Simulation summary

amorphous In-Zn oxide (In:Zn = 5:1), In atom (bonded to 6 O; 3.97 Å from the defect) at interstitial H (charge +1; as a hydroxyl; nearest metals Zn at 2.5 Å, In at 2.6 Å, In at 2.6 Å, In at 3.0 Å and Zn at 3.2 Å); HSE06 on r2SCAN geometries (remark: such values missed their lab check, which had only other elements; a learned potential made the glass); ¹¹⁵In NQCC (C_Q) 150 MHz
amorphous indium gallium oxide with an atomic In:Ga ratio of 3:1, In atom (bonded to 5 O; to 6 O without the defect; 2.45 Å from the defect) at an O vacancy (charge +2; the missing O was bonded to 3 In and 1 Ga; nearest metals In at 2.1 Å, Ga at 2.4 Å, In at 2.5 Å, In at 2.7 Å and Ga at 3.3 Å); r²SCAN (remark: such values missed their lab check, which had only other elements; a learned potential made the glass); ¹¹⁵In NQCC (C_Q) 207 MHz; asymmetry η$_Q$ of the quadrupole coupling tensor 0.12
amorphous In-Ga-Zn oxide (In:Ga:Zn = 2:1:1), In atom (bonded to 5 O; to 6 O without the defect; 3.70 Å from the defect) at an O vacancy holding two H (charge +2; as one H on metal and a hydroxyl; the missing O was bonded to 1 In, 2 Ga and 1 Zn; nearest metals Ga at 1.7 Å, Zn at 2.0 Å, In at 2.2 Å, Ga at 2.9 Å and In at 3.8 Å); r²SCAN (remark: such values missed their lab check, which had only other elements; a learned potential made the glass); ¹¹⁵In NQCC (C_Q) 243 MHz; asymmetry η$_Q$ of the quadrupole coupling tensor 0.87
amorphous In-Ga-Zn oxide (In:Ga:Zn = 3:1:1), In atom (bonded to 5 O; to 6 O without the defect; 2.65 Å from the defect) at an O vacancy (charge +2; the missing O was bonded to 4 In; nearest metals In at 2.2 Å, In at 2.5 Å, In at 2.6 Å, In at 2.7 Å and In at 3.1 Å); HSE06 on r2SCAN geometries (remark: such values missed their lab check, which had only other elements; a learned potential made the glass; the sign means little, as η is near 1); ¹¹⁵In NQCC (C_Q) 214 MHz
amorphous indium zinc oxide with an atomic In:Zn ratio of 1:1, In atom (bonded to 5 O; to 6 O without the defect; 3.78 Å from the defect) at an O vacancy holding one H (charge +1; as H on metal; the missing O was bonded to 1 In and 2 Zn; nearest metals Zn at 1.8 Å, Zn at 1.9 Å, In at 2.4 Å, In at 3.4 Å and Zn at 3.5 Å); r²SCAN (remark: such values missed their lab check, which had only other elements; a learned potential made the glass); ¹¹⁵In NQCC (C_Q) 176 MHz; asymmetry η$_Q$ of the quadrupole coupling tensor 0.65
amorphous In-Ga-Zn oxide (In:Ga:Zn = 10:1:1), In atom (bonded to 5 O and 1 H; to 6 O without the defect; 2.20 Å from the defect) at an O vacancy holding one H (charge +1; as H on metal; the missing O was bonded to 1 In, 1 Ga and 1 Zn; nearest metals Ga at 1.8 Å, Zn at 2.0 Å, In at 2.2 Å, In at 3.3 Å and In at 3.7 Å); HSE06 on r2SCAN geometries (remark: such values missed their lab check, which had only other elements; a learned potential made the glass; the structure isn't a minimum in HSE06); ¹¹⁵In NQCC (C_Q) 222 MHz
amorphous indium zinc oxide with an atomic In:Zn ratio of 1:2, In atom (bonded to 4 O; 2.63 Å from the defect) at interstitial H (charge -1; as a hydroxyl; nearest metals Zn at 2.4 Å, Zn at 2.4 Å, In at 2.6 Å, In at 2.7 Å and Zn at 2.7 Å); HSE06 on r2SCAN geometries (remark: such values missed their lab check, which had only other elements; a learned potential made the glass; it may ionize in a larger cell; metals trap two of the electrons, and in HSE06 such forms are almost never as stable as charge +1; includes a lasting rearrangement of the glass); ¹¹⁵In NQCC (C_Q) 301 MHz
amorphous In-Ga-Zn oxide (In:Ga:Zn = 5:1:6), In atom (bonded to 5 O; 2.76 Å from the defect) at an O vacancy holding two H (charge +2; as one H on metal and a hydroxyl; the missing O was bonded to 1 In and 2 Zn; nearest metals Zn at 1.9 Å, Zn at 2.0 Å, In at 2.2 Å, Zn at 2.7 Å and Zn at 3.1 Å); HSE06 on r2SCAN geometries (remark: such values missed their lab check, which had only other elements; a learned potential made the glass); ¹¹⁵In NQCC (C_Q) -183 MHz
amorphous In-Ga-Zn-O (In:Ga:Zn = 1:4:1), In atom (bonded to 5 O; 3.35 Å from the defect) at an O vacancy (charge 0; the missing O was bonded to 2 Ga and 1 Zn; nearest metals Ga at 1.6 Å, Zn at 1.7 Å, Ga at 2.2 Å, Ga at 2.6 Å and In at 3.3 Å); HSE06 on r2SCAN geometries (remark: such values missed their lab check, which had only other elements; a learned potential made the glass; the sign means little, as η is near 1); ¹¹⁵In NQCC (C_Q) 188 MHz
amorphous indium gallium oxide with an atomic In:Ga ratio of 1:1, In atom (bonded to 6 O; 3.71 Å from the defect) at interstitial H (charge -1; as H on metal; nearest metals Ga at 1.6 Å, In at 2.0 Å, Ga at 2.7 Å, In at 2.7 Å and Ga at 3.3 Å); LAK on r2SCAN geometries (remark: such values missed their lab check, which had only other elements; a learned potential made the glass; usually not the lowest form at this charge); ¹¹⁵In NQCC (C_Q) -422 MHz
amorphous In-Ga-Zn-O (In:Ga:Zn = 2:1:3), In atom (bonded to 4 O and 1 H; to 5 O without the defect; 1.88 Å from the defect) at interstitial H (charge -1; as H on metal; nearest metals Zn at 1.7 Å, In at 1.9 Å, Zn at 2.9 Å, Zn at 3.4 Å and Ga at 3.5 Å); r²SCAN (remark: such values missed their lab check, which had only other elements; a learned potential made the glass; usually not the lowest form at this charge; includes a lasting rearrangement of the glass); ¹¹⁵In NQCC (C_Q) 223 MHz; asymmetry η$_Q$ of the quadrupole coupling tensor 0.32